HSEsol predicts that CaO$_6$Pb$_2$W in #12 has a bulk modulus B of 115 GPa.